Computed values

[r2SCAN] Zr3Ta2Ga2Si (Cmcm), (011) surface: γ_surf = 2.26 J/m^2
[r²SCAN+rVV10] Cs3Cd2VS6 (cesium cadmium vanadium sulfide) (C2/c, No. 15), (101) face: γ_surf = 0.28 J/m^2